Computed values

According to DFT (r2SCAN), an O(i) center in sigma-phase AlNb2 has a binding energy Eb of one inserted O atom of 3.16 eV, a change in cell volume induced by one extra oxygen atom of 7.9 Å3 and an O-induced change in net cell magnetic moment (one atom added) of 0.00 Bohr magnetons.

At the r2SCAN+U level, an O(i) center in schafarzikite-type NiSb2O4 shows a binding energy Eb of one inserted O atom of 0.46 eV, a change in cell volume induced by one extra oxygen atom of -3.0 Å3, an O-induced change in net cell magnetic moment (one atom added) of 0.00 Bohr magnetons and an absolute value of the volume change upon addition of a single oxygen atom of 3.0 Å3.

At the r2SCAN+U level, an O(i) center in h-yttrium manganite (space group P63cm) shows a binding energy Eb of one inserted O atom of 0.36 eV, a change in cell volume induced by one extra oxygen atom of 0.5 Å3 and an O-induced change in net cell magnetic moment (one atom added) of 0.00 Bohr magnetons.

At the DFT (r2SCAN) level, an O(i) center in NiAs-type titanium monoantimonide (space group P63/mmc) shows a binding energy Eb of one inserted O atom of 2.17 eV, a change in cell volume induced by one extra oxygen atom of 14.3 Å3 and an O-induced change in net cell magnetic moment (one atom added) of 0.00 Bohr magnetons.